Computed values

## V_O + NH complex near the a-HfO$_2$/a-In$_2$O$_3$ interface, at a depth of 1.3 Å in amorphous In$_2$O$_3$ from interface 1
TASK results
remark: one site in one model; a metastable level in HSE06; the glass itself may hold the carrier; its depth differs with its charge; the same calculation in HSE06 missed its lab check
transition level above valence band of amorphous In2O3 (+2/+1): 1.27 eV